Calculated properties

Within r²SCAN, a Zn atom (bonded to 3 O; to 4 O without the defect; 2.43 Å from the defect) at an O vacancy holding one H (charge -1; as H on metal; the missing O was bonded to 1 In, 1 Ga and 2 Zn; nearest metals Ga at 1.9 Å, Zn at 2.4 Å, Zn at 2.5 Å, In at 2.9 Å and Ga at 3.4 Å) in a-InGaZnO4 (cooling rate 270 K/ps) (remark: not checked against measurements; a learned potential made the glass; it may ionize in a larger cell; metals trap two of the electrons, and in HSE06 such forms are almost never as stable as charge +1; without the cell's charged background, about 0.2 eV higher per unit of positive charge; with the core hole its sign may differ) is found to have a Zn 1s binding energy shift without final-state effects, relative to the Zn average in the defect-free film of -0.06 eV and a ΔEB(Zn 1s, initial state) with respect to the same site in the defect-free cell of 0.56 eV.
Within r²SCAN, a Zn atom (bonded to 4 O; 2.85 Å from the defect) at an O vacancy holding one H (charge +1; as H on metal; the missing O was bonded to 1 In and 2 Zn; nearest metals Zn at 1.8 Å, Zn at 1.9 Å, In at 2.8 Å, Zn at 2.8 Å and Zn at 3.3 Å) in a-InGaZnO (In:Ga:Zn = 1:1:2) (remark: not checked against measurements; a learned potential made the glass; without the cell's charged background, about 0.2 eV higher per unit of positive charge; with the core hole its sign may differ) is found to have a Zn 1s binding energy shift without final-state effects, relative to the Zn average in the defect-free film of 0.19 eV and a ΔEB(Zn 1s, initial state) with respect to the same site in the defect-free cell of 0.33 eV.